Calculated properties

AgCd2AlS4 [I-42m]; HSE06; computed smallest direct gap 2.496 eV